Calculated properties

With r2SCAN, we obtain for NiSbO₄ (I4₁md) a volume of 10 Å³/atom.
Calculations on Gd3BiO3 (C2/m) with r2SCAN yield a density of 8.81 g/cm³, an energy above competing phases of 9 meV/atom and a cohesive energy of 6.23 eV/atom.
Calculations on Cd₃AsI₃ (Cm) with r²SCAN+rVV10 yield a calculated least direct gap of 1.29 eV.
Calculations on MoNiPt (Imm2) with r2SCAN yield a magnetic moment of 0.0 μB/atom.